DFT-r2SCAN run on layered α-AlLiO2, (10-17) facet finished: surface energy = 1.26 J m-2
DFT-r2SCAN run on Ga2CoFe4 (R-3m), (10-14) facet finished: surface energy = 1.98 J m-2